DFT results

HfGeSi4N8 [P1, triclinic] by DFT-PBE (remark: doubtful: it includes the strain energy of another functional's geometry) → energy of mixing from GeSi2N4 and HfSi2N4 in the Cc structure 64.32 meV/atom